Calculated properties

formula  case  theory  remark  result
a shorted capacitor of wurtzite Al0.86B0.14N (0001) between Cu(111) electrodes  8 cation planes thick, ordered alloy with zigzag chains of the rarer cation, fcc Cu strained to fit the film, abrupt single-domain model  LDA on r2SCAN+rVV10 geometries  the same calculation in HSE06 missed its lab check; the electrode is strained by up to 6.1%  electron barrier Φ_e at the interface with negative bound polarization charge 3.31 eV; electron barrier height for polarization directed toward the interface 2.71 eV; Φ_p (P pointing away from the interface) 1.22 eV; p-type SBH (polarization into the interface) 1.82 eV
a shorted capacitor of monoclinic (P21/c) HfO2 (001) between Pt(110) electrodes  8 cation planes thick, clamped to the polar phase's lattice, twofold axis a along the polar phase's long axis, fcc Pt strained to fit the film, abrupt single-domain model  PBEsol with a finer k-mesh on r2SCAN+rVV10 geometries  the same calculation in HSE06 missed its lab check; the electrode is strained by up to 6.2%; an electrode reconstructed  interfacial E_C − E_F (top and bottom average) 1.94 eV; two-interface average hole barrier Φ_h 2.10 eV
tetragonal P4mm PbTiO₃(001) slab between two VN(001) contacts held at the same potential  16 cation planes thick, ending in TiO2 below and PbO above, rock-salt VN strained to fit the film, abrupt single-domain model, polarized toward the top interface  HSE06 band edges on the r2SCAN+rVV10 line-up  this method missed its lab check; the electrode is strained by up to 5.3%; sensitive to spin; carriers spilled into the film in r2SCAN+rVV10, so barriers and fields reflect a pinned band edge, not the interface; electrons in the film probably pin an interface's barrier  electron barrier Φ_e at the interface with negative bound polarization charge 0.51 eV; electron barrier height for polarization directed toward the interface 0.36 eV; Φ_p (P pointing away from the interface) 2.42 eV; p-type SBH (polarization into the interface) 2.57 eV
a shorted capacitor of polar (Pca21) ZrO2 (111) between Ru(0001) electrodes  6 cation planes thick, hcp Ru strained to fit the film, abrupt single-domain model, polarization counted from cubic fluorite, with 1/2 O added for each outermost cation at its top interface, polarized toward the top interface  HSE06 band edges on the r2SCAN+rVV10 line-up  this method missed its lab check  electron barrier Φ_e at the interface with negative bound polarization charge 2.10 eV; electron barrier height for polarization directed toward the interface 2.63 eV; Φ_p (P pointing away from the interface) 3.44 eV; p-type SBH (polarization into the interface) 2.91 eV
short-circuited Pt(111)/wurtzite Al₀.₆₇Sc₀.₃₃N(0001)/Pt(111) capacitor  8 cation planes thick, ordered alloy with zigzag chains of the rarer cation, fcc Pt strained to fit the film, single domain, with 1/3 F added for each outermost cation at its top interface, polarized away from the top interface  LDA on r2SCAN+rVV10 geometries  the same calculation in HSE06 missed its lab check; an interface reacted  electron barrier Φ_e at the interface with negative bound polarization charge 1.71 eV; electron barrier height for polarization directed toward the interface 1.81 eV; Φ_p (P pointing away from the interface) 1.10 eV; p-type SBH (polarization into the interface) 1.00 eV
(001)-oriented polar orthorhombic Hf₀.₅Zr₀.₅O₂ (space group Pca2_1) between short-circuited titanium-terminated TiN(111) electrodes  8 cation planes thick, ordered alloy, rock-salt TiN strained to fit the film, single domain, polarization counted from cubic fluorite, with Ge in place of all the outermost cations at its top interface, polarized toward the top interface  PBEsol on r2SCAN+rVV10 geometries  the same calculation in HSE06 missed its lab check; an interface reacted  electron barrier Φ_e at the interface with negative bound polarization charge 0.85 eV; electron barrier height for polarization directed toward the interface 1.54 eV; Φ_p (P pointing away from the interface) 3.23 eV; p-type SBH (polarization into the interface) 2.54 eV
ferroelectric o-phase (Pca21) Hf₀.₅Zr₀.₅O₂ (001) layer between two grounded Cu (111) contacts  monodomain ordered-alloy ferroelectric 8 cation layers thick, fcc Cu constrained to its in-plane lattice, abrupt interfaces, polarization with respect to Fm-3m fluorite  LDA on r2SCAN+rVV10 geometries  the same calculation in HSE06 missed its lab check  electron barrier height for polarization directed toward the interface 2.36 eV; p-type SBH (polarization into the interface) 1.64 eV
ferroelectric o-phase (Pca21) Hf₀.₅Zr₀.₅O₂ (001) layer between two grounded Ti (0001) contacts  8-cation-layer ordered-alloy film, hcp Ti coherently strained to it, single domain, atomically abrupt interfaces, cubic fluorite as the polarization reference  HSE06 band edges on the r2SCAN+rVV10 line-up  this method missed its lab check; the film became distorted at an interface  electron barrier Φ_e at the interface with negative bound polarization charge 1.36 eV; electron barrier height for polarization directed toward the interface 0.87 eV; Φ_p (P pointing away from the interface) 4.37 eV; p-type SBH (polarization into the interface) 4.87 eV
(001)-oriented tetragonal PbZr₀.₅Ti₀.₅O₃ film (P4mm) sandwiched between shorted oxygen-terminated RuO₂(101) electrodes  11 cation planes thick, ending in (Zr,Ti)O2, ordered alloy, rutile RuO2 strained to fit the film, abrupt single-domain model  TASK on r2SCAN+rVV10 geometries  the same calculation in HSE06 missed its lab check; the electrode is strained by up to 5.5%; an electrode reconstructed; sensitive to spin  electron barrier Φ_e at the interface with negative bound polarization charge 2.74 eV; electron barrier height for polarization directed toward the interface 1.37 eV; Φ_p (P pointing away from the interface) 0.70 eV; p-type SBH (polarization into the interface) 2.07 eV
shorted metal-insulator-metal capacitor with MoSi₂(110) electrodes and a wurtzite Al₀.₈₆Sc₀.₁₄N(0001) dielectric  8 cation planes thick, ordered alloy with zigzag chains of the rarer cation, tetragonal MoSi2 strained to fit the film, abrupt single-domain model  RPBE on r2SCAN+rVV10 geometries  the same calculation in HSE06 missed its lab check; the electrode is strained by up to 7.5%; an electrode reconstructed  electron barrier Φ_e at the interface with negative bound polarization charge 1.61 eV; electron barrier height for polarization directed toward the interface 1.86 eV; Φ_p (P pointing away from the interface) 2.01 eV; p-type SBH (polarization into the interface) 1.75 eV
a shorted capacitor of tetragonal (P42/nmc) Hf0.5Zr0.5O2 (100) between O-ended IrO2(100) electrodes  8 cation planes thick, ordered alloy, clamped to the polar phase's lattice, pseudocubic indices, fourfold axis in the plane along the polar phase's long axis, rutile IrO2 strained to fit the film, abrupt single-domain model  PBEsol on r2SCAN+rVV10 geometries  the same calculation in HSE06 missed its lab check; an electrode reconstructed  interfacial E_C − E_F (top and bottom average) 2.21 eV; two-interface average hole barrier Φ_h 1.92 eV
shorted capacitor of tetragonal (P42/nmc) ZrO2 (100) between O-ended IrO2(100) electrodes  8 cation planes thick, clamped to the polar phase's lattice, pseudocubic indices, fourfold axis in the plane along the polar phase's long axis, rutile IrO2 strained to fit the film, single domain  PBEsol on r2SCAN+rVV10 geometries  the same calculation in HSE06 missed its lab check  interfacial E_C − E_F (top and bottom average) 2.01 eV; two-interface average hole barrier Φ_h 1.94 eV
(001)-oriented polar orthorhombic Hf₀.₅Zr₀.₅O₂ (space group Pca2_1) between short-circuited tantalum-terminated TaN(111) electrodes  film 8 cation planes thick, ordered alloy, rock-salt TaN strained in-plane to the film, abrupt one-domain model, polarization measured against cubic fluorite, O depleted by 1/2 per outermost cation at the top interface, polarization toward the top interface  r2SCAN+rVV10  the same calculation in HSE06 missed its lab check; an electrode reconstructed  electron barrier Φ_e at the interface with negative bound polarization charge 0.97 eV; electron barrier height for polarization directed toward the interface 0.56 eV; Φ_p (P pointing away from the interface) 3.63 eV; p-type SBH (polarization into the interface) 4.03 eV
short-circuited stack of SrO-ended SrRuO₃(001) bottom electrode, tetragonal P4mm BaTiO₃ (001) film and SrO-ended SrMoO₃(001) top electrode  17 cation planes thick, ending in TiO2, cubic perovskite SrRuO3 and cubic perovskite SrMoO3 strained to fit the film, abrupt single-domain model, polarized away from the top interface, reached by spontaneous reversal from the opposite polarity  PBEsol with a finer k-mesh on r2SCAN+rVV10 geometries  the same calculation in HSE06 missed its lab check; sensitive to the k-mesh; sensitive to spin; a band edge is near the Fermi level in r2SCAN+rVV10, so carriers may spill into the film  electron barrier Φ_e at the interface with negative bound polarization charge 0.19 eV; electron barrier height for polarization directed toward the interface 0.05 eV; Φ_p (P pointing away from the interface) 1.63 eV; p-type SBH (polarization into the interface) 1.77 eV
short-circuited Mo(110)/wurtzite Al₀.₆₇Sc₀.₃₃N(0001)/Mo(110) capacitor  8 cation planes thick, ordered alloy with zigzag chains of the rarer cation, bcc Mo strained to fit the film, abrupt single-domain model, with Ta in place of the metal of the electrode's first plane at its top interface, polarized toward the top interface  r2SCAN+rVV10  the same calculation in HSE06 missed its lab check  electron barrier Φ_e at the interface with negative bound polarization charge 1.06 eV; electron barrier height for polarization directed toward the interface 1.47 eV; Φ_p (P pointing away from the interface) 2.29 eV; p-type SBH (polarization into the interface) 1.88 eV
(001)-oriented polar orthorhombic ZrO₂ (space group Pca2_1) between short-circuited titanium-terminated TiC(111) electrodes  d = 8 cation planes, B1-phase TiC strained to be commensurate with the film, one domain, abrupt junctions, P referred to the cubic fluorite parent phase  spin-polarized r2SCAN+rVV10 on geometries relaxed without spin  the same calculation in HSE06 missed its lab check; the film became distorted at an interface  electron barrier Φ_e at the interface with negative bound polarization charge 0.53 eV; electron barrier height for polarization directed toward the interface 0.40 eV; Φ_p (P pointing away from the interface) 3.87 eV; p-type SBH (polarization into the interface) 3.99 eV
polar orthorhombic Hf₀.₅Zr₀.₅O₂(111) thin film (space group Pca2_1) with platinum (111) top and bottom electrodes shorted together  6 cation planes thick, ordered alloy, fcc Pt strained to fit the film, abrupt single-domain model, polarization counted from cubic fluorite, with 1/2 N added for each outermost cation at its top interface, polarized away from the top interface  RPBE on r2SCAN+rVV10 geometries  the same calculation in HSE06 missed its lab check; an electrode reconstructed  electron barrier Φ_e at the interface with negative bound polarization charge 2.58 eV; electron barrier height for polarization directed toward the interface 2.18 eV; Φ_p (P pointing away from the interface) 1.52 eV; p-type SBH (polarization into the interface) 1.92 eV
a shorted capacitor of wurtzite AlN (0001) between Pd(001) electrodes  8 cation planes thick, fcc Pd strained to fit the film, abrupt single-domain model  HSE06 band edges on the r2SCAN+rVV10 line-up  this method missed its lab check  electron barrier Φ_e at the interface with negative bound polarization charge 3.71 eV; electron barrier height for polarization directed toward the interface 3.25 eV; Φ_p (P pointing away from the interface) 1.94 eV; p-type SBH (polarization into the interface) 2.41 eV
a shorted capacitor of wurtzite AlN (0001) between Pt(111) electrodes  8 cation planes thick, fcc Pt strained to fit the film, abrupt single-domain model, with 1/3 N added for each outermost cation at its top interface, polarized toward the top interface  PBEsol on r2SCAN+rVV10 geometries  the same calculation in HSE06 missed its lab check; an electrode reconstructed  electron barrier Φ_e at the interface with negative bound polarization charge 2.98 eV; electron barrier height for polarization directed toward the interface 2.56 eV; Φ_p (P pointing away from the interface) 1.23 eV; p-type SBH (polarization into the interface) 1.65 eV
ferroelectric o-phase (Pca21) HfO₂ (001) layer between two grounded Mo (110) contacts  8 cation planes thick, bcc Mo strained to fit the film, abrupt single-domain model, polarization counted from cubic fluorite, with 1 O removed for each outermost cation at its top interface, polarized away from the top interface  PBEsol on r2SCAN+rVV10 geometries  the same calculation in HSE06 missed its lab check  electron barrier Φ_e at the interface with negative bound polarization charge 1.40 eV; electron barrier height for polarization directed toward the interface 2.10 eV; Φ_p (P pointing away from the interface) 3.02 eV; p-type SBH (polarization into the interface) 2.32 eV
shorted thin-film capacitor of wurtzite-structured Al₀.₆₇Sc₀.₃₃N(0001) with Ti-terminated TiN(111) as top and bottom electrodes  8 cation planes thick, ordered alloy with zigzag chains of the rarer cation, rock-salt TiN strained to fit the film, single domain, with Mg in place of all the outermost cations at its top interface, polarized away from the top interface  HSE06 band edges on the r2SCAN+rVV10 line-up  this method missed its lab check; the electrode is strained by up to 5.6%  electron barrier Φ_e at the interface with negative bound polarization charge 1.96 eV; electron barrier height for polarization directed toward the interface 2.08 eV; Φ_p (P pointing away from the interface) 2.28 eV; p-type SBH (polarization into the interface) 2.15 eV
ferroelectric o-phase (Pca21) Hf₀.₅Zr₀.₅O₂ (001) layer between two grounded Mo (110) contacts  8 cation planes thick, ordered alloy, bcc Mo strained to fit the film, abrupt single-domain model, polarization counted from cubic fluorite, with Hf in place of all the outermost cations at its top interface, polarized toward the top interface  RPBE on r2SCAN+rVV10 geometries  the same calculation in HSE06 missed its lab check  electron barrier Φ_e at the interface with negative bound polarization charge 1.39 eV; electron barrier height for polarization directed toward the interface 1.35 eV; Φ_p (P pointing away from the interface) 2.76 eV; p-type SBH (polarization into the interface) 2.80 eV
(001)-oriented polar orthorhombic Hf₀.₅Zr₀.₅O₂ (space group Pca2_1) between short-circuited oxygen-terminated RuO₂(100) electrodes  8 cation planes thick, ordered alloy, rutile RuO2 strained to fit the film, abrupt single-domain model, polarization counted from cubic fluorite, with 1 O removed for each outermost cation at its top interface, polarized toward the top interface  r2SCAN+rVV10  the same calculation in HSE06 missed its lab check; an electrode reconstructed  electron barrier Φ_e at the interface with negative bound polarization charge 3.55 eV; electron barrier height for polarization directed toward the interface 2.36 eV; Φ_p (P pointing away from the interface) 1.08 eV; p-type SBH (polarization into the interface) 2.26 eV
shorted capacitor of polar (Pca21) ZrO2 (001) on Ti-ended TiN(111) and under Mo(110)  8 cation planes thick, rock-salt TiN and bcc Mo strained to fit the film, abrupt single-domain model, polarization counted from cubic fluorite, polarized toward the top interface  RPBE on r2SCAN+rVV10 geometries  the same calculation in HSE06 missed its lab check  electron barrier Φ_e at the interface with negative bound polarization charge 0.76 eV; electron barrier height for polarization directed toward the interface 1.35 eV; Φ_p (P pointing away from the interface) 3.20 eV; p-type SBH (polarization into the interface) 2.61 eV